{"compound": "ordered MoS0.5Se0.25Te1.25", "space_group": "Pm", "system": "neutral Te vacancy (site 5 of 5), 24-atom cell, from the pure elements", "method": "rev-vdW-DF2", "ΔEf [eV]": 2.67}
{"compound": "Mg4Se3Te", "space_group": "P3m1", "system": "neutral Se vacancy (site 2 of 3), 32-atom cell, from the pure elements", "method": "r²SCAN", "remark": "doubtful: it includes the strain energy of another functional's geometry", "ΔEf [eV]": 4.62}
{"compound": "Cd3SSeTe", "space_group": "P3m1", "system": "neutral interstitial Cd, 36-atom cell, from the pure elements", "method": "PBE+D3(BJ)", "remark": "doubtful: it includes the strain energy of another functional's geometry", "ΔEf [eV]": 1.16}
{"compound": "Mg6O5S", "space_group": "P2/m", "system": "neutral O vacancy (site 2 of 3), 24-atom cell, from the pure elements", "method": "rVV10", "remark": "doubtful: it includes the strain energy of another functional's geometry", "ΔEf [eV]": 7.04}
{"compound": "TaNbO5", "space_group": "Pm", "system": "neutral Nb vacancy, 28-atom cell, from the pure elements", "method": "vdW-DF-C09", "ΔEf [eV]": 15.03}
{"compound": "ordered Ta0.8Nb0.2N", "space_group": "P-6m2", "system": "neutral H at an interstitial site, 40-atom cell, from the pure elements", "method": "GGA-PBEsol", "ΔEf [eV]": 0.99}
{"compound": "MgSnO2", "space_group": "Pm", "system": "neutral Mg antisite on the Sn site (site 1 of 3), 24-atom cell, from the pure elements", "method": "LDA", "ΔEf [eV]": -1.89}
{"compound": "zinc-blende GaP", "space_group": "F-43m", "system": "neutral Ga-on-P antisite, 32-atom cell, P-rich", "method": "SCAN", "remark": "doubtful: it includes the strain energy of another functional's geometry", "ΔEf [eV]": 3.87}
{"compound": "NbMoS2Se2", "space_group": "P-6m2", "system": "neutral Nb vacancy, 24-atom cell, from the pure elements", "method": "optB88-vdW", "remark": "doubtful: it includes the strain energy of another functional's geometry", "ΔEf [eV]": 5.38}
{"compound": "PbRu3O8", "space_group": "Cmmm", "system": "neutral O interstitial, 24-atom cell, from the pure elements", "method": "GGA-PBE", "ΔEf [eV]": 1.59}
{"compound": "ordered Sn0.5Ge2.5N4", "space_group": "F-43m", "system": "neutral Ge vacancy (6-fold site), 28-atom cell, from the pure elements", "method": "GGA-PBE", "ΔEf [eV]": 7.40}
{"compound": "Ta2NbC3", "space_group": "P-3m1", "system": "neutral Nb-on-Ta antisite, 24-atom cell, from the pure elements", "method": "GGA-PBEsol", "ΔEf [eV]": 0.05}
{"compound": "BiSb3Se3Te3", "space_group": "Pm", "system": "neutral Te vacancy (next to 1 Bi and 2 Sb), 40-atom cell, from the pure elements", "method": "r2SCAN+rVV10", "remark": "doubtful: it includes the strain energy of another functional's geometry", "ΔEf [eV]": 1.50}
{"compound": "MgSiO3 (magnesium metasilicate)", "space_group": "C2/m", "system": "neutral Mg vacancy, 30-atom cell, from the pure elements", "method": "GGA-PBEsol", "ΔEf [eV]": 7.81}
{"compound": "Ag3In2BiO6", "space_group": "C2/m", "system": "neutral Ag vacancy (site 2 of 2), 36-atom cell, from the pure elements", "method": "GGA-PBEsol", "ΔEf [eV]": 1.00}
{"compound": "trigonal tellurium", "system": "neutral Cu at an interstitial site, 27-atom cell, from the pure elements", "method": "LDA", "remark": "doubtful: it includes the strain energy of another functional's geometry", "ΔEf [eV]": 0.74}
{"compound": "ordered GeSe0.5Te0.5", "space_group": "P3m1", "system": "neutral Ge vacancy (site 6 of 6), 36-atom cell, from the pure elements", "method": "LDA", "remark": "doubtful: it includes the strain energy of another functional's geometry", "ΔEf [eV]": 1.00}
{"compound": "In3P2Sb", "space_group": "P3m1", "system": "neutral In vacancy (next to 3 P and 1 Sb), under +2% of biaxial strain in the (0001) plane ({111} on the underlying cubic axes), 24-atom cell, from the pure elements", "method": "GGA-PBE", "remark": "doubtful: it includes the strain energy of another functional's geometry", "ΔEf [eV]": 2.02}
{"compound": "ordered Ga0.8Al0.2As", "space_group": "Cm", "system": "neutral As vacancy (site 5 of 5), 30-atom cell, from the pure elements", "method": "AM05", "remark": "doubtful: it includes the strain energy of another functional's geometry", "ΔEf [eV]": 3.66}
{"compound": "Nb2AlC MAX phase", "space_group": "P63/mmc", "system": "neutral C interstitial, 32-atom cell, from the pure elements", "method": "SevenNet-l3i5 (machine-learned potential)", "ΔEf [eV]": 1.10}
{"compound": "zinc-blende ScN", "space_group": "F-43m", "system": "neutral Sc vacancy, 32-atom cell, N-rich", "method": "PET-OMat-S (machine-learned potential)", "ΔEf [eV]": 5.91}
{"compound": "MgCdZnO3", "space_group": "P3m1", "system": "neutral Cd vacancy, 24-atom cell, from the pure elements", "method": "GGA-PBEsol", "ΔEf [eV]": 3.63}
{"compound": "TaSi4C5", "space_group": "P3m1", "system": "neutral Si antisite on the Ta site, 40-atom cell, from the pure elements", "method": "GGA-PBE", "remark": "doubtful: it includes the strain energy of another functional's geometry", "ΔEf [eV]": -0.53}
{"compound": "Ti4HgPbC2", "space_group": "P-6m2", "system": "neutral Hg antisite on the Pb site, 32-atom cell, from the pure elements", "method": "GGA-PBEsol", "ΔEf [eV]": -0.39}
{"compound": "Fe2Pt3PdNi2", "space_group": "Cmmm", "system": "neutral Fe-on-Ni antisite, 32-atom cell, from the pure elements", "method": "GGA-PBE", "ΔEf [eV]": -0.02}
{"compound": "BaPtSb", "space_group": "P-6m2", "system": "neutral interstitial Sb, 24-atom cell, from the pure elements", "method": "optB88-vdW", "remark": "doubtful: it includes the strain energy of another functional's geometry", "ΔEf [eV]": 2.04}
{"compound": "TiSiC2", "space_group": "P1", "system": "neutral C vacancy (site 7 of 8), 48-atom cell, from the pure elements", "method": "r²SCAN", "ΔEf [eV]": 1.63}
{"compound": "rock-salt RbBr", "space_group": "Fm-3m", "system": "neutral Rb interstitial, 32-atom cell, Br-rich", "method": "GGA-PBE", "remark": "doubtful: it includes the strain energy of another functional's geometry", "ΔEf [eV]": 6.97}
{"compound": "AgInCr4Se8", "space_group": "F-43m", "system": "neutral Ag-on-Se antisite (next to 3 Cr and 1 In), 28-atom cell, from the pure elements", "method": "LDA", "remark": "doubtful: it includes the strain energy of another functional's geometry", "ΔEf [eV]": 2.50}
{"compound": "ordered Sn0.25Si0.75C", "space_group": "P-43m", "system": "neutral Si vacancy, 32-atom cell, from the pure elements", "method": "SCAN", "remark": "doubtful: it includes the strain energy of another functional's geometry", "ΔEf [eV]": 7.55}
{"compound": "ordered Sc2Se1.5Te1.5", "space_group": "P1", "system": "neutral Se vacancy (site 1 of 2), 30-atom cell, from the pure elements", "method": "GGA-PBEsol", "ΔEf [eV]": 2.26}
{"compound": "MgCr2O4 (magnesium chromite)", "space_group": "I4_1/amd", "system": "neutral Cr vacancy, 28-atom cell, from the pure elements", "method": "GGA-PBE", "ΔEf [eV]": 4.24}